r²SCAN run on SrBiGaTiO6 in Pm, (11-1) surface finished: surface formation energy = 1.03 J/m2
r²SCAN run on D019 Ni3Zr in P6_3/mmc, no. 194, (0001) surface plane, non-spin-polarized finished: surface formation energy = 2.18 J/m2
r²SCAN run on AlZnNOF6 in C2/m, no. 12, (021) surface plane finished: surface formation energy = 0.51 J/m2
r²SCAN run on NaZnSb in P4/nmm, (001) surface finished: surface formation energy = 0.22 J/m2